First-principles data

HSE06@PBE predicts that a (11-20) slab of wurtzite zinc telluride (4.4 Å film) has an electron affinity of 2.70 eV. In experiments on ZnTe (F-43m), the electron affinity is 3.5 eV (300 K).
PBE0@PBE gives a 2D form of stannous sulfate (SnSO4) an electron affinity of 2.86 eV.
revPBE+D3(BJ) predicts that a 2D form of monoclinic SnSSe [P21/m, no. 11] (1 layer) has an electron affinity of 5.05 eV.
r2SCAN+rVV10 predicts that a 2D form of tetragonal silver iodide (2 layers) has an electron affinity of 3.79 eV.
LDA gives a 2D form of rhombohedral GeSb2Se4 [R3m, no. 160] (1 layer) (remark: doubtful) an electron affinity of 5.70 eV.
r2SCAN predicts that a (010) slab of monoclinic ordered Bi2S1.5Te1.5 [Cm, no. 8] (8.4 Å film) has an electron affinity of 3.91 eV.
PBE gives a (11-20) film of ScAlN2 (about 8 Å thick ({110} on the underlying cubic axes), with B for the outermost Al) an electron affinity of 2.98 eV.
PBEsol gives a (010) slab of orthorhombic LiNaH4N2 [Fdd2, no. 43] (8.4 Å film) an electron affinity of 1.69 eV.
PBE+D3(BJ) gives a (110) slab of zinc selenide (ZnSe) (about 12 Å thick, with Te for the outermost Se) an electron affinity of 3.59 eV.
PBEsol gives a (010) slab of monoclinic ordered Ga0.2Al0.8As [Cm, no. 8] (4.0 Å film) an electron affinity of 3.80 eV.
rSCAN predicts that a (110) slab of cubic sodium telluride (Na2Te) [Fm-3m, no. 225] (10.2 Å film) has an electron affinity of 2.37 eV.
PBEsol predicts that a (010) slab of orthorhombic ordered Ge0.5Si0.5O2 [Cmmm, no. 65] (6.2 Å film) has an electron affinity of 5.86 eV.